Calculated properties

formula & symmetry & method & specific surface energy [J m⁻²] \\
\hline
(0 0 1)-oriented Ga1 K1 P2 surface & P212121, orthorhombic & DFT-r2SCAN & 0.25 \\
tetragonal Nb$_2$TaO$_6$(001) surface & No. 136 & DFT-r2SCAN & 1.30 \\